Computed values

Q: What does r2SCAN give for BiTeSe (C2/m) (on the lattice of SbTeSe)?
A: The electronic DOS in a window of about ±0.2 eV centered on the Fermi energy is 0.381 states/eV per atom.

Q: What does mBEEF give for TiZn3 (P63/mmc)?
A: The electronic DOS in a window of about ±0.2 eV centered on the Fermi energy is 0.453 states/eV per atom.

Task: estimate the HSE12s result for PdAl (P213).
Answer: electronic DOS in a window of about ±0.2 eV centered on the Fermi energy 0.212 states/eV per atom

Q: What does rev-vdW-DF2 give for BaSrPt2Ge6 (Amm2) (-1% uniaxial strain along [001])?
A: The electronic DOS in a window of about ±0.2 eV centered on the Fermi energy is 0.328 states/eV per atom, the elastic strain energy is 0.579 meV atom⁻¹ and the axial stress under uniaxial loading (tensile positive) is -0.906 GPa.

Task: estimate the r2SCAN result for ZrTi2PtO (I4/mcm).
Answer: electronic DOS in a window of about ±0.2 eV centered on the Fermi energy 0.709 states/eV per atom

Task: estimate the PBEsol result for ScCoRhSi2 (I-4m2).
Answer: electronic DOS in a window of about ±0.2 eV centered on the Fermi energy 0.470 states/eV per atom, G_Hill 88.48 GPa, polycrystalline Young's modulus (Hill) 226.9 GPa, single-crystal elastic constant C11 265.6 GPa, single-crystal elastic constant C12 136.3 GPa and single-crystal elastic constant C13 112.8 GPa

Q: What does rVV10 give for vanadium ditelluride (VTe2) (R3m)?
A: The electronic DOS in a window of about ±0.2 eV centered on the Fermi energy is 0.422 states/eV per atom, the ⟨vF⟩ is 1.923 10⁵ m/s, the spin polarization P close to the Fermi level is -46.98 % and the largest local spin magnetic moment μ_spin is 0.999 μB.

Q: What does HSE06 give for NaFeSe2 (I-4m2) (remark: not the ground state)?
A: The electronic DOS in a window of about ±0.2 eV centered on the Fermi energy is 0.129 states/eV per atom, the spin polarization P close to the Fermi level is 98.01 % and the largest local spin magnetic moment μ_spin is 3.341 μB.

Q: What does HSE06 give for HfPdGa (P-6m2)?
A: The electronic DOS in a window of about ±0.2 eV centered on the Fermi energy is 0.537 states/eV per atom.

Q: What does HISS give for δ-Pd2Al3 (P-3m1)?
A: The electronic DOS in a window of about ±0.2 eV centered on the Fermi energy is 0.197 states/eV per atom.

Task: estimate the vdW-DF2 result for InAl3N2As2 (P3m1) (-1% biaxial strain in the (11-20) plane).
Answer: electronic DOS in a window of about ±0.2 eV centered on the Fermi energy 0.078 states/eV per atom, elastic strain energy 1.659 meV atom⁻¹ and half-trace of the in-plane stress tensor (compression negative) -1.433 GPa

Task: estimate the r2SCAN result for hcp Au (P63/mmc) (+0.5% uniaxial strain along [11-20]).
Answer: electronic DOS in a window of about ±0.2 eV centered on the Fermi energy 0.279 states/eV per atom and ⟨vF⟩ 13.98 10⁵ m/s

Task: estimate the HSE06 result for HfAuMg2 (F-43m).
Answer: electronic DOS in a window of about ±0.2 eV centered on the Fermi energy 0.403 states/eV per atom, G_Hill 40.72 GPa, polycrystalline Young's modulus (Hill) 106.3 GPa, single-crystal elastic constant C11 117.0 GPa, single-crystal elastic constant C12 78.24 GPa and single-crystal elastic constant C44 66.61 GPa

Q: What does r2SCAN give for Ta2IrCo5 (Amm2)?
A: The electronic DOS in a window of about ±0.2 eV centered on the Fermi energy is 0.756 states/eV per atom.

Task: estimate the r2SCAN result for Ba2SrAu (Amm2).
Answer: electronic DOS in a window of about ±0.2 eV centered on the Fermi energy 0.897 states/eV per atom, ⟨vF⟩ 2.836 10⁵ m/s, Drude plasma energy ħω_p averaged over directions 2.308 eV and ρ0λ averaged over transport directions 36.19 10⁻¹⁶ Ω m²

Task: estimate the HSE06 result for CaAgSn3 (I4mm) (on the lattice of BaAgSn3).
Answer: electronic DOS in a window of about ±0.2 eV centered on the Fermi energy 0.326 states/eV per atom